Li2O2 [R3m]; DFT-r2SCAN; per-atom electron population of the occupied O(2p) states: 4.7; occupied O 2p band centre relative to the VBM: -3.38 eV
NiPS [P21/c]; DFT-r2SCAN; per-atom electron population of the occupied Ni(3d) states: 8.7; E_F-referenced center of mass of the occupied Ni 3d partial DOS: -2.85 eV; per-atom electron population of the occupied P(3p) states: 3.3; E_F-referenced center of mass of the occupied P 3p partial DOS: -4.66 eV; per-atom electron population of the occupied S(3p) states: 4.5; E_F-referenced center of mass of the occupied S 3p partial DOS: -4.73 eV
TlTaO3 [P-31c]; r²SCAN+rVV10; per-atom electron population of the occupied O(2p) states: 4.9; occupied O 2p band centre relative to the VBM: -3.56 eV
Pd5Cu2Ga [Pbam, orthorhombic]; DFT-r2SCAN; per-atom electron population of the occupied Pd(4d) states: 9.4; E_F-referenced center of mass of the occupied Pd 4d partial DOS: -2.75 eV; per-atom electron population of the occupied Cu(3d) states: 9.8; E_F-referenced center of mass of the occupied Cu 3d partial DOS: -2.16 eV; per-atom electron population of the occupied Ga(4s) states: 1.2; E_F-referenced center of mass of the occupied Ga 4s partial DOS: -7.22 eV
Ba2RhIr [R3m, rhombohedral]; r²SCAN+rVV10; per-atom electron population of the occupied Ba(5p) states: 6.0; E_F-referenced center of mass of the occupied Ba 5p partial DOS: -13.72 eV; per-atom electron population of the occupied Rh(4d) states: 8.5; E_F-referenced center of mass of the occupied Rh 4d partial DOS: -2.48 eV; per-atom electron population of the occupied Ir(5d) states: 8.3; E_F-referenced center of mass of the occupied Ir 5d partial DOS: -2.40 eV
Ba2RhZnN [P4/mmm, tetragonal]; r²SCAN+rVV10; per-atom electron population of the occupied Ba(5p) states: 6.0; E_F-referenced center of mass of the occupied Ba 5p partial DOS: -13.68 eV; per-atom electron population of the occupied Rh(4d) states: 8.1; E_F-referenced center of mass of the occupied Rh 4d partial DOS: -2.68 eV; per-atom electron population of the occupied Zn(3d) states: 10; E_F-referenced center of mass of the occupied Zn 3d partial DOS: -7.57 eV
Ba4(HF2)(PF6)3F4 [P-1, triclinic]; DFT-r2SCAN; per-atom electron population of the occupied F(2p) states: 5.6; occupied F 2p band centre relative to the VBM: -3.11 eV
C14H14N2O [P-1, triclinic]; r²SCAN+rVV10; per-atom electron population of the occupied N(2p) states: 3.1; occupied N 2p band centre relative to the VBM: -4.73 eV
NbMnRuZn [F-43m, cubic]; DFT-r2SCAN; per-atom electron population of the occupied Nb(4d) states: 4.5; E_F-referenced center of mass of the occupied Nb 4d partial DOS: -2.65 eV; per-atom electron population of the occupied Mn(3d) states: 5.6; E_F-referenced center of mass of the occupied Mn 3d partial DOS: -3.02 eV; per-atom electron population of the occupied Ru(4d) states: 7.5; E_F-referenced center of mass of the occupied Ru 4d partial DOS: -2.63 eV
LiMnIn2Cl5 [Cmc21]; r²SCAN+U+rVV10; per-atom electron population of the occupied Mn(3d) states: 5.2; occupied Mn 3d band centre relative to the VBM: -3.88 eV; per-atom electron population of the occupied In(5s) states: 1.9; occupied In 5s band centre relative to the VBM: -2.35 eV; per-atom electron population of the occupied In(5p) states: 0.8; per-atom electron population of the occupied Cl(3p) states: 5.6
BaWN3 [P1, triclinic]; DFT-r2SCAN; per-atom electron population of the occupied Ba(5p) states: 6.0; occupied Ba 5p band centre relative to the VBM: -12.49 eV; per-atom electron population of the occupied W(5d) states: 3.7; occupied W 5d band centre relative to the VBM: -4.01 eV; per-atom electron population of the occupied N(2p) states: 4.0; occupied N 2p band centre relative to the VBM: -3.25 eV
Li3WF7 [R3m, rhombohedral]; r²SCAN+U; per-atom electron population of the occupied W(5d) states: 3.3; occupied W 5d band centre relative to the VBM: -3.84 eV; per-atom electron population of the occupied F(2p) states: 5.7; occupied F 2p band centre relative to the VBM: -4.74 eV
ordered Rb0.75Li0.25TlCl2 [C2/m, monoclinic]; r²SCAN+rVV10; per-atom electron population of the occupied Rb(4p) states: 6.0; occupied Rb 4p band centre relative to the VBM: -9.12 eV; per-atom electron population of the occupied Tl(6s) states: 1.9; occupied Tl 6s band centre relative to the VBM: -3.16 eV; per-atom electron population of the occupied Tl(6p) states: 0.7; per-atom electron population of the occupied Cl(3p) states: 5.6
Ag3SnAs7 [P21/m, monoclinic]; DFT-r2SCAN; per-atom electron population of the occupied Ag(4d) states: 9.8; occupied Ag 4d band centre relative to the VBM: -4.70 eV; per-atom electron population of the occupied Sn(5s) states: 1.5; occupied Sn 5s band centre relative to the VBM: -7.63 eV; per-atom electron population of the occupied Sn(5p) states: 2.5; occupied Sn 5p band centre relative to the VBM: -3.71 eV
RbPN2 [C2/c, monoclinic]; DFT-r2SCAN; per-atom electron population of the occupied Rb(4p) states: 6.0; occupied Rb 4p band centre relative to the VBM: -10.75 eV; per-atom electron population of the occupied P(3p) states: 1.3; occupied P 3p band centre relative to the VBM: -5.95 eV; per-atom electron population of the occupied N(2p) states: 4.3; occupied N 2p band centre relative to the VBM: -3.33 eV
ordered K1.5Na0.5ThTe3 [C2/m, monoclinic]; r²SCAN+rVV10; per-atom electron population of the occupied K(3p) states: 6.0; occupied K 3p band centre relative to the VBM: -13.60 eV; per-atom electron population of the occupied Th(6d) states: 2.4; per-atom electron population of the occupied Th(5f) states: 0.6; occupied Th 5f band centre relative to the VBM: -0.99 eV; per-atom electron population of the occupied Te(5s) states: 1.7